DFT results

Crystal	Space group	System	Functional	Remark	net μ_spin per cell [μB]	Largest local spin magnetic moment μ_spin [μB]
cristobalite-type BPO4	I-4	neutral B vacancy, 48-atom cell	PBE+D3(BJ)	-	3	0.488
manganite (HMnO2)	-	Zn atom occupying a Mn lattice site (Zn_Mn), 25% Zn-doped	PBE	not the ground state; doubtful: the moment doesn't fit the electron count, so bands are partly filled on this k-mesh	9.913	3.739